gaseous ZnF2⁺, doublet, cation of: zinc difluoride by ωB97X-D3(BJ) -> Hirshfeld charge on the Zn atom 1.05 e, Hirshfeld charge on each F atom -0.02 e, Hirshfeld spin population on the Zn atom 0.04, Hirshfeld spin population on each F atom 0.49